Q: What does r²SCAN+D3(BJ) give for Pb incorporated on the vanadium sublattice (Pb$_\text{V}$) in VCl$_{2}$I (space group Amm2, #38) (on 1 of 8 sublattice sites)?
A: The unit cell dimension a is 6.307 Å, the b-axis length is 11.78 Å, the cell length c is 6.489 Å, the avg. dopant–NN distance (4 neighbors) is 2.828 Å and the ΔV$_{atom}$/V$_{atom}$ is 3.577 %.

Q: What does vdW-DF-cx give for the (100) surface of BaAu2ZnIn (space group I-4m2) (9.0 Å film)?
A: The theoretical energy gap is 0.00 eV.

Q: What does HSE03+SOC give for the (100) surface of BaPt2Al2 (space group P4/nmm) (6.6 Å film)?
A: The WF is 3.39 eV.

Q: What does hybrid DFT (HSE06) give for SnPd(10-10) surface (space group P6$_{3}$/mmc, #194) (14.1-Å-thick slab)?
A: The WF is 4.19 eV.

Q: What does hybrid DFT (HSE06) give for CrTa$_{12}$(10-11) surface (space group R-3m, #166) (4.6-Å-thick slab) (remark: doubtful: it includes the strain energy of another functional's geometry)?
A: The γ$_{surf}$ is 2.67 J m⁻².

Task: estimate the r²SCAN+SOC result for Ga incorporated on the Zn sublattice (Ga$_\text{Zn}$) in ZnNb$_{3}$ (space group Pm-3n, #223) (on 1 of 8 sublattice sites).
Answer: DOS within ~0.4 eV of E$_{F}$ 1.186 states/eV per atom

Task: estimate the r²SCAN+rVV10 result for the (110) surface of NiAlGe (space group F-43m) (7.9 Å film).
Answer: theoretical energy gap 0.00 eV

Q: What does OFR2 give for a neutral H interstitial in Zr4C2NO (space group R-3m) (32-atom cell)?
A: The DOS within ~0.4 eV of E$_{F}$ is 0.303 states/eV per atom.

Q: What does r²SCAN+rVV10 give for Ru incorporated on the Co sublattice (Ru$_\text{Co}$) (site 4 of 4) in CoIr (space group R3m, #160) (25% Ru-doped) (remark: not the ground state)?
A: The DOS within ~0.4 eV of E$_{F}$ is 1.019 states/eV per atom, the spin polarisation near the Fermi level is -24.68 %, the total magnetization of the cell is 6.077 μ_B and the largest local magnetic moment (spin contribution) is 2.025 μ_B.

Task: estimate the DFT (r2SCAN) result for TaNb4 (space group I4/m).
Answer: unit cell dimension a 7.381 Å, cell length c 3.304 Å, crystallographic density D$_{x}$ 10.19 g/cm^3, average distance from each atom to its closest neighbor 2.838 Å and average distance from Ta to its 14 nearest neighbors 3.050 Å

Task: estimate the DFT (LDA) result for GaInTe(11-20) surface (space group P3m1, #156) (10.4-Å-thick slab) (remark: doubtful: it includes the strain energy of another functional's geometry).
Answer: γ$_{surf}$ 0.47 J m⁻²

Q: What does DFT (r2SCAN) give for Cu$_{3}$MgO$_{4}$ (space group Cmmm, #65)?
A: The DOS within ~0.4 eV of E$_{F}$ is 0.289 states/eV per atom, the spin polarisation near the Fermi level is -38.34 % and the largest local magnetic moment (spin contribution) is 0.681 μ_B.

Task: estimate the HISS result for GaBiO$_{3}$(010) surface (space group Pmc2$_{1}$, #26) (11.8-Å-thick slab).
Answer: theoretical energy gap 2.82 eV

Q: What does DFT (PBEsol) give for CaSr$_{2}$BaO$_{4}$ (space group P4/mmm, #123)?
A: The electron effective mass is 0.52 mₑ.

Task: estimate the DFT (PBEsol) result for a neutral Pd vacancy (V$_\text{Pd}$) (site 1 of 4) in Sn$_{2}$AuPd$_{9}$ (space group P4/mmm, #123) (24-site supercell, all Δμ = 0 relative to the elemental phases).
Answer: ΔE$_{f}$ 1.36 eV

Task: estimate the DFT (r2SCAN) result for a neutral Ag antisite on the Ba site (Ag$_\text{Ba}$) in Ag$_{2}$BaGeS$_{4}$ (space group I222, #23) (32-site supercell, all Δμ = 0 relative to the elemental phases).
Answer: ΔE$_{f}$ 5.77 eV

Q: What does DFT (r2SCAN) give for AlCuLu(10-10) surface (space group P-62m, #189) (12.1-Å-thick slab)?
A: The WF is 3.43 eV.

Q: What does PBEsol+DMFT give for a neutral Ge antisite on the Fe site (Ge$_\text{Fe}$) in FeYGe$_{2}$ (space group R-3m, #166) (32 atoms/cell) (remark: not the ground state)?
A: The max. long-lived d moment (PM state) is 1.199 μ_B and the largest unscreened (instantaneous) d-shell local moment is 2.022 μ_B.

Q: What does DFT (r2SCAN) give for P incorporated on the Se sublattice (P$_\text{Se}$) (site 1 of 3) in Hg$_{2}$Cd$_{4}$S$_{3}$Se$_{3}$ (space group Pmm2, #25) (on 1 of 6 sublattice sites)?
A: The substitution energy is 2.30 eV.

Task: estimate the DFT (r2SCAN) result for O incorporated on the N sublattice (O$_\text{N}$) in Sr$_{4}$N$_{2}$HBr (space group R-3m, #166) (on 1 of 8 sublattice sites).
Answer: unit cell dimension a 3.860 Å, cell length c 40.85 Å, avg. dopant–NN distance (6 neighbors) 2.635 Å and ΔV$_{atom}$/V$_{atom}$ -0.815 %

Task: estimate the DFT (r2SCAN) result for the (100) surface of Ag2TeI4 (space group I4/m) (16.0 Å film).
Answer: conduction band minimum below the vacuum level 5.02 eV

Q: What does HSE03 give for Al$_{3}$GaInSb$_{5}$(010) surface (space group Cm, #8) (8.8-Å-thick slab)?
A: The theoretical lowest direct bandgap is 1.162 eV.

Task: estimate the hybrid DFT (HSE06) result for a neutral S vacancy (site 2 of 8) in MgHg4Zn3S8 (space group P3m1) (48-atom cell, from the pure elements) (remark: doubtful: it includes the strain energy of another functional's geometry).
Answer: ΔE$_{f}$ 2.82 eV

Q: What does rev-vdW-DF2 give for As incorporated on the Se sublattice (As$_\text{Se}$) (next to 1 Nb and 2 Zr) in a sheet of NbZr$_{2}$Se$_{6}$ (on 1 of 18 sublattice sites)?
A: The WF is 5.26 eV.

Task: estimate the DFT (r2SCAN) result for Sn incorporated on the Sb sublattice (Sn$_\text{Sb}$) (site 3 of 3) in AlGa$_{4}$As$_{2}$Sb$_{3}$ (space group Cm, #8) (on 1 of 9 sublattice sites).
Answer: unit cell dimension a 13.96 Å, b-axis length 4.187 Å, avg. dopant–NN distance (4 neighbors) 2.610 Å and ΔV$_{atom}$/V$_{atom}$ 0.077 %

Task: estimate the SOGGA result for Ni incorporated on the Ir sublattice (Ni$_\text{Ir}$) in AuIrTi (space group C2/m, #12) (on 1 of 12 sublattice sites).
Answer: DOS within ~0.4 eV of E$_{F}$ 0.609 states/eV per atom

Q: What does DFT (LDA) give for the (11-20) surface of Cd5STe4 (space group R3m) (9.0 Å film) (remark: doubtful: it includes the strain energy of another functional's geometry)?
A: The γ$_{surf}$ is 0.31 J m⁻².

Task: estimate the B1WC result for HgMg$_{3}$Se$_{4}$ (space group Pmn2$_{1}$, #31).
Answer: theoretical largest energy gap near the Fermi level 2.477 eV and theoretical energy gap between occupied and unoccupied states 2.477 eV

Task: estimate the DFT (LDA) result for the (001) surface of SrPdSi (space group P213) (13.0 Å film).
Answer: DOS within ~0.2 eV of E$_{F}$ 0.514 states/eV per atom

Q: What does hybrid DFT (HSE06) give for the (110) surface of Sc6N5 (space group C2/m) (13.6 Å film)?
A: The WF is 3.18 eV.

Task: estimate the DFT (PBEsol) result for a neutral Ru antisite on the Y site (Ru$_\text{Y}$) (8-fold site) in NiRu$_{2}$Y$_{3}$ (space group P4/mmm, #123) (24-site supercell, all Δμ = 0 relative to the elemental phases) (remark: doubtful: a label or description may not fit the structure that was computed).
Answer: ΔE$_{f}$ 2.29 eV

Task: estimate the DFT (r2SCAN) result for the (11-20) surface of SrCaAu2Ga2 (space group P-3m1) (6.8 Å film).
Answer: average distance from each atom to its closest neighbor 2.772 Å, film thickness measured between the outermost atomic centers 5.012 Å and shortest nearest-neighbor distance 2.552 Å